DFT results

GGA-PBEsol gives GaZn₂AuLa (I4mm) a product of resistivity and electron mean free path in the ab plane of 11.54 10⁻¹⁶ Ω m², a ρλ product along [001] of 15.14 10⁻¹⁶ Ω m², a Voigt-Reuss-Hill Poisson ratio ν_VRH of 0.341, a polycrystalline longitudinal elastic wave velocity vl of 3.846 km/s, a polycrystalline shear wave velocity of 1.889 km/s and a Debye temperature from elastic constants of 234.1 K. GGA-PBEsol gives PdSr₃Ba (I4mm) a product of resistivity and electron mean free path in the ab plane of 57.84 10⁻¹⁶ Ω m², a ρλ product along [001] of 35.79 10⁻¹⁶ Ω m², a Voigt-Reuss-Hill Poisson ratio ν_VRH of 0.229, a polycrystalline longitudinal elastic wave velocity vl of 2.804 km/s, a polycrystalline shear wave velocity of 1.663 km/s and a Debye temperature from elastic constants of 154.3 K. r²SCAN gives Cu₃La (R3̄m) a product of resistivity and electron mean free path in the ab plane of 10.16 10⁻¹⁶ Ω m² and a ρλ product along [001] of 20.94 10⁻¹⁶ Ω m². r²SCAN gives Au₂SiSb (R3̄m) (cell parameters taken from Au₂GeSb) a product of resistivity and electron mean free path in the ab plane of 8.291 10⁻¹⁶ Ω m² and a ρλ product along [001] of 9.496 10⁻¹⁶ Ω m². r²SCAN predicts that PdPt (I4₁/amd) has a product of resistivity and electron mean free path in the ab plane of 4.711 10⁻¹⁶ Ω m² and a ρλ product along [001] of 5.681 10⁻¹⁶ Ω m². GGA-PBEsol predicts that ZnLu₂La (P4mm) (cell parameters taken from LaSc₂Zn) has a product of resistivity and electron mean free path in the ab plane of 12.14 10⁻¹⁶ Ω m² and a ρλ product along [001] of 26.36 10⁻¹⁶ Ω m². GGA-PBEsol gives SnPt₃Ca₂ (R3̄m) a product of resistivity and electron mean free path in the ab plane of 18.96 10⁻¹⁶ Ω m², a ρλ product along [001] of 7.738 10⁻¹⁶ Ω m², a Voigt-Reuss-Hill Poisson ratio ν_VRH of 0.315, a polycrystalline longitudinal elastic wave velocity vl of 4.176 km/s, a polycrystalline shear wave velocity of 2.170 km/s and a Debye temperature from elastic constants of 268.5 K. r²SCAN predicts that WRuPtNi (I-4m2) has a product of resistivity and electron mean free path in the ab plane of 12.43 10⁻¹⁶ Ω m² and a ρλ product along [001] of 8.013 10⁻¹⁶ Ω m². r²SCAN predicts that TaCu (P4/mmm) has a product of resistivity and electron mean free path in the ab plane of 5.085 10⁻¹⁶ Ω m² and a ρλ product along [001] of 15.48 10⁻¹⁶ Ω m². SG4 predicts that TiPtAuCu (I-4m2) has a product of resistivity and electron mean free path in the ab plane of 36.58 10⁻¹⁶ Ω m² and a ρλ product along [001] of 36.59 10⁻¹⁶ Ω m².